Computed values

the gas-phase reaction As(NMe2)3 + NH3 → As(NH2)(NMe2)2 + HNMe2; transition-state theory on PBE0-D3(BJ) (remark: not checked against measurements; the barrier from the reactants' complex may be much higher); log10 of the rate per molecule in s⁻¹ under 100 Pa of the co-reactant (200 °C) -11.7; log10 of the rate per molecule in s⁻¹ under 100 Pa of the co-reactant (300 °C) -9.3; log10 of the rate per molecule in s⁻¹ under 100 Pa of the co-reactant (400 °C) -7.5
oxygen vacancy (V_O) close to the interface between amorphous HfO2 and amorphous InGa3Zn2O8, 5.5 Å into the amorphous HfO2 from interface 2, total charge 0, reaction: the O vacancy + H2 → 2 H on its cations; r²SCAN+rVV10 + transition-state theory with a kT/h prefactor (remark: one path at one site in one model; the H2 is bound to the site; may include a change elsewhere in the stack; more than one step, with one saddle converged; a lower spin state wasn't relaxed; not checked against measurements); log10 of the zero-point-corrected reverse rate per second (at 125 °C) -14.7; log10 of the zero-point-corrected reverse rate per second (at 400 °C) -3.2
4H-SiC (P63mc) with Sn on 2.78% of the Si sites (1.3×10²¹ cm⁻³), periodic array of neutral dopants, site beside 4 C (hexagonal), at the undoped r2SCAN lattice, site symmetry 3m, no spin-orbit coupling; DFT (r2SCAN) (remark: not checked against measurements); theoretical band gap of the undoped host 2.605 eV
dimerized Si(100) (2×1) with a monolayer of Cl, one on each dimer atom, I atom (in HfI3; bonded to Hf; one of 3 alike) of reacted HfI4 (split into ClHfI3 (with Cl from the slab, with no bond to the surface) and I (on Si)), adsorbate coverage of 0.85 per nm²; r²SCAN on r²SCAN+rVV10 geometries (remark: other products may be lower); Bader charge of I (ground state) -0.47 e; Bader charge of I (with the core hole, counting its charge) 0.16 e; adsorbate's gain of Bader electrons with the core hole (which overstates the charge transfer) 0.17
amorphous multicomponent oxide with In, Ga and Zn cations in a mole ratio of 10:1:1, In atom (bonded to 6 O at 2.05 to 2.28 Å), non-defective cell, melt-quench realization 3; r²SCAN with semicore states (remark: such values missed their lab check, which had only other elements; a learned potential made the glass); quadrupole coupling C_Q of ¹¹⁵In -268 MHz
bare Ru(0001) surface, reaction [I]* + HfCp(NMe2)3 → NMe2* + [I]Hf(C5H5)(NMe2)2 (HfCp(NMe2)3 = (cyclopentadienyl)tris(dimethylamido)hafnium) at a full inhibitor layer of iodoethane (bound by EtI → C2H4* + I* + ½ H2; 2.5 per nm²), 1.57 nm² surface unit cell, gas-phase pressure of 10 Pa; transition-state theory on optB88-vdW//r²SCAN+rVV10 (remark: not checked against measurements; from a constrained structure, not a true saddle; the final products' energy is unknown; with estimated vibrations); log10 of the net rate per site in s⁻¹, ignoring competing reactions (150 °C) -22.2; log10 of the net rate per site in s⁻¹, ignoring competing reactions (250 °C) -19.3; log10 of the net rate per site in s⁻¹, ignoring competing reactions (350 °C) -17.3
a-SiO2 with a surface OH coverage of 4.1 per nm², reaction [C2H3O2]* + Mo(PhEt)2 → [C2H3O2]Mo(PhEt)* + PhEt (Mo(PhEt)2 = bis(ethylbenzene)molybdenum) at a full inhibitor layer of acetic acid (bound by AcOH + OH* → C2H3O2* + H2O; 3.4 per nm²), less one molecule per cell,, 1.45 nm² surface unit cell, gas-phase pressure of 10 Pa; transition-state theory on optB88-vdW//r²SCAN+rVV10 (remark: not checked against measurements; a structure isn't fully relaxed; from a constrained structure, not a true saddle; one patch of a glass that a learned potential made; the constraint may raise the top; the products lie above the transition state; the slab has a lower form; with estimated vibrations); Arrhenius activation energy of the reaction from the adsorbed state (250 °C) 1.54 eV; log10 of the rate constant of the reaction from the adsorbed state in s⁻¹ (250 °C) -2.0
I_Mo in MoSi2(112) (tetragonal, Si-terminated, site depth 3.1 Å); rev-vdW-DF2 (remark: this method missed its lab check on pure metals; metastable, as a structure with a displaced host atom lies over 1 eV lower); substitution energy (I taken from gaseous HI minus ½ H2, Mo returned to solid Mo) 6.31 eV
low-density non-crystalline InGaZnO4 (mass density 5.53 g/cm³), nearest metal to an H on metal at an O vacancy holding one H (charge -1; with two electrons trapped on metals); HSE06 on r²SCAN geometries (remark: such values missed their lab check; a learned potential made the glass; some sites may ionize in a larger cell; some sites aren't minima in HSE06; some sites include a lasting rearrangement of the glass; most sites are probably less stable than at charge +1); size of the quadrupole coupling C_Q of ⁷¹Ga (mean over 14 sites where that is Ga) 20.7 MHz; size of the quadrupole coupling C_Q of ⁷¹Ga (lowest of 14 sites where that is Ga) 11.2 MHz; size of the quadrupole coupling C_Q of ⁷¹Ga (highest of 14 sites where that is Ga) 34.5 MHz; scatter (1σ) of the size of the quadrupole coupling C_Q of ⁷¹Ga (over 14 sites where that is Ga) 6.5 MHz
dangling bond on an In atom bonded to two P and one O, close to the interface of In-terminated InP(001) with HfO2, 0.9 Å into the InP from interface 2, the lower cation-terminated (001) face of InP against HfO2, total charge +1, reaction: In-H + H on an anion → bare In + H2; DFT (r2SCAN) (remark: one path at one site in one model; the start is hardly a minimum; only H's modes are counted; not checked against measurements); zero-point correction to the forward barrier (with hydrogen) -0.081 eV; zero-point correction to the forward barrier (with deuterium) -0.057 eV; zero-point correction to the reverse barrier (with hydrogen) -0.012 eV; zero-point correction to the reverse barrier (with deuterium) -0.009 eV; zero-point correction to the reaction energy (with hydrogen) -0.069 eV; zero-point correction to the reaction energy (with deuterium) -0.049 eV
carbon-doped germanium (Fd-3m) with a substitutional dopant concentration of 2.0×10²⁰ cm⁻³ (0.463 at.%), neutral dopants in a periodic supercell, undoped r2SCAN lattice parameters, without SOC, CBM taken at L; TASK on r²SCAN geometries (remark: not checked against measurements); band velocity relative to the undoped band's (corrected for the array's band folding, conduction band, at the level that one electron per dopant would reach) 0.96; spectral weight kept by the unfolded band (conduction band, at the level that one electron per dopant would reach) 85 %; share of the band on C (conduction band, at the level that one electron per dopant would reach) 2.1 %; share of the band on the replaced atom before doping (conduction band, at the level that one electron per dopant would reach) 0.5 %
CH-covered Si/Ti-terminated C54-TiSi2(131) (a < b < c setting), surface cell area 1.11 nm²; RPBE//rev-vdW-DF2 (remark: not checked against measurements; the surface itself rearranges); mean formation energy per adsorbate (10.9 per nm², against CH4(g) and H2(g)) 1.71 eV
WSi2 (I4/mmm), slip by [100] on (001), between atomic planes 1.32 Å apart; DFT (r2SCAN) (remark: not checked against measurements); unstable stacking fault energy (relaxed only along the normal) 3447 mJ/m²; fraction of the slip at the energy's maximum (relaxed only along the normal) 0.5; greatest restoring stress (relaxed only along the normal) 36.91 GPa
baddeleyite-type HfO2, interstitial N atom neighboring a F substitutional on O, charge +1, spin 1/2, on the O site with 3 Hf at a mean 2.08 Å, about C1 symmetry, nucleus: Hf with 7 O at 2.04 to 2.31 Å and 1 N at 2.78 Å, 2.78 Å from the atom with the most spin; DD-PBE0 on HSE06 geometries (remark: this charge is never the stable one); net spin on the atom (in its Voronoi cell) 0.003 electrons
gaseous InCl3(OMe2), name: trichloro(dimethyl ether)indium; ωB97M-V without VV10//ωB97X-D3(BJ); dipole moment 5.29 D
interstitial H at the metastable form of the Σ5 (310)[001] symmetric tilt grain boundary in θ-CuAl2, one solute atom per 0.91 nm²; DFT-PBEsol (remark: not checked against measurements; a lower structure may exist); segregation energy from an interstitial site in bulk CuAl2 (negative if bound) (most stable site) -0.20 eV
gas-phase dissociative electron attachment e⁻ + SnMeCl3 → SnMeCl2 + Cl⁻; PBE0-D3(BJ)//ωB97X-D3(BJ) (remark: not checked against measurements); thermochemical threshold energy at 0 K 0.20 eV
clean TiN(100), reaction RuCp2 → Ru(C5H5)* + C5H5* (dissociative adsorption), 1.16 nm² surface cell; rev-vdW-DF2//r²SCAN+rVV10 (remark: not checked against measurements); reaction energy (from the separated reactants to the product) 0.07 eV; reaction energy (from the separated reactants to the product, at the best site found) -1.49 eV
amorphous oxide of In and Ga in the atomic ratio 1:5, Ga atom (neighbours O at 1.83, 1.84 and 1.85 Å; H at 1.63 Å; nearest metal Ga at 2.75 Å; 1.63 Å from the defect) at an O vacancy holding one H (charge +1; as H on metal; the missing O was bonded to 3 Ga; nearest metals Ga at 1.8 Å, Ga at 1.8 Å, Ga at 2.2 Å, Ga at 3.5 Å and Ga at 3.9 Å); DFT (r2SCAN) (remark: not checked against measurements; a learned potential made the glass; without the cell's charged background, about 0.2 eV higher per unit of positive charge; with the core hole its sign may differ); initial-state Ga 1s binding-energy shift (relative to its element's mean in the defect-free film) 0.49 eV; initial-state Ga 1s binding-energy shift (relative to the same atom without the defect) 0.75 eV
pristine Rh(111), Cl atom (bonded to 3 Rh of the surface) of reacted SiMeCl3 (split into CH3Cl2Si (on Rh) and Cl (on Rh)), adsorbate coverage of 1.01 per nm²; PBEsol ΔSCF on r²SCAN+rVV10 geometries (remark: not checked against measurements; other products may be lower); core-level Cl 2p3/2 binding-energy shift (relative to Cl bonded to Si in gaseous SiMeCl3, after adding the adsorbate-free surface's work function) -2.20 eV
gas-phase dissociative electron attachment e⁻ + InMe2(O2CH) → InMe(O2CH) + CH3⁻; PBE0-D3(BJ)//ωB97X-D3(BJ) (remark: not checked against measurements); thermochemical threshold energy at 0 K 2.75 eV
freestanding ZrO2 membrane with (-111) faces and 5 cation layers, derived from the monoclinic P21/c polymorph, adsorbate density 5 H2O/44 Å² on each face; r²SCAN+rVV10 (remark: not checked against measurements); mean bond length of OH bound to 2 cations (at the surface) 2.23 Å; mean Bader charge of OH bound to 2 cations (at the surface) -0.70 e; mean Bader charge of H2O bound to no cations (at the surface) 0.00 e; mean bond length of H2O bound to 1 cation (at the surface) 2.33 Å; mean Bader charge of H2O bound to 1 cation (at the surface) -0.01 e
δ-Al3Ni2; r²SCAN + SOC (remark: not checked against measurements); product ρλ of resistivity and mean free path (constant mean free path, along a) 12.3 ×10⁻¹⁶ Ω m²; product ρλ of resistivity and mean free path (constant mean free path, along c) 20.8 ×10⁻¹⁶ Ω m²; product ρλ of resistivity and mean free path (constant mean free path, averaged over directions) 14.3 ×10⁻¹⁶ Ω m²
gas-phase dissociative ionization e⁻ + SnH2Ph → SnH2⁺ (as loosely held pieces) + Ph + 2 e⁻; CCSD(T)//ωB97X-D3(BJ) (remark: not checked against measurements); thermochemical threshold energy at 0 K 9.94 eV